DFT results

Within r2SCAN, the (001) surface of Y2GeAs (Cmcm, orthorhombic) (7.9 Å thick) is found to have a surface energy σ of 1.3 J/m^2.
Within SevenNet-l3i5 (machine-learned potential), the (001) surface of NaCrF6 (Fm-3m, cubic) (12.2 Å thick) is found to have a surface energy σ of 0.1 J/m^2.
Within WC, the (11-20) surface of CoMoP2 (P6_3/mmc, hexagonal) (8.2 Å thick) (remark: doubtful: it includes the strain energy of another functional's geometry) is found to have a surface energy σ of 2.6 J/m^2.
The (100) surface of Pd5Zn2Al (I4/mmm, tetragonal) (8.0 Å thick) was studied in HSE06 (remark: doubtful: it includes the strain energy of another functional's geometry), where its surface energy σ equals 1.4 J/m^2.
The (11-20) surface of wurtsalt ZnZrN2 (P3m1) (8.2 Å film) was studied in LDA (remark: doubtful: it includes the strain energy of another functional's geometry), where its surface energy σ equals 1.7 J/m^2.
Within HSE12s, the (10-10) surface of Ti2Pt3Cu3 (R32, rhombohedral) (8.1 Å thick) (remark: doubtful: it includes the strain energy of another functional's geometry) is found to have a surface energy σ of 1.9 J/m^2.
Within r2SCAN, the (11-20) surface of CaHgBr2 (R-3m, rhombohedral) (10.4 Å thick) is found to have a surface energy σ of 0.3 J/m^2.
Within HSE03, the (100) surface of La4In2O (I4/mmm) (4.9 Å film) (remark: doubtful: it includes the strain energy of another functional's geometry) is found to have a surface energy σ of 0.8 J/m^2.
The (100) surface of alpha-VIr (Cmmm, orthorhombic) (8.6 Å thick) was studied in r2SCAN+SOC, where its surface energy σ equals 3.4 J/m^2.
Within rigid-ion Morse (force field), the (100) surface of Gd2S3-type Sc2O3 (Pnma) (5.6 Å film) is found to have a surface energy σ of 0.8 J/m^2.
The (100) surface of BaAgSi (Immm, orthorhombic) (4.5 Å thick) was studied in r2SCAN+SOC (remark: doubtful: it includes the strain energy of another functional's geometry), where its surface energy σ equals 0.7 J/m^2.
Within PBEsol, the (110) surface of chalcopyrite ZnGeN2 (9.6 Å thick) is found to have a surface energy σ of 1.9 J/m^2.
Within MACE-MPA-0 (machine-learned potential), the (100) surface of Zr3W3N4 (C2, monoclinic) (7.8 Å thick) is found to have a surface energy σ of 1.7 J/m^2.
Within HSE12+SOC, the (010) surface of CsPdCl3 (Ibam) (13.6 Å film) (remark: doubtful: it includes the strain energy of another functional's geometry) is found to have a surface energy σ of 0.1 J/m^2.
The (100) surface of Hg3STe2 (I-4m2, tetragonal) (6.7 Å thick) was studied in LAK (remark: doubtful: it includes the strain energy of another functional's geometry), where its surface energy σ equals 0.2 J/m^2.
The (100) surface of SrPdSb (I4_1md, tetragonal) (4.5 Å thick) was studied in HSE06 (remark: doubtful: it includes the strain energy of another functional's geometry), where its surface energy σ equals 0.8 J/m^2.